First-principles data

According to r2SCAN+rVV10, CsTaSiS5 (P-1) has a quadrupole coupling size (Ta) of 813 MHz, a highest NQR line (Ta) of 173 MHz, a field gradient Vzz (Si) of 2.19 ×10²¹ V/m² and a field gradient's asymmetry (Si) of 0.70.